1. Bi3La in Cmcm: r²SCAN+rVV10 worst-axis ρ0λ 19.3 ×10⁻¹⁶ Ω m²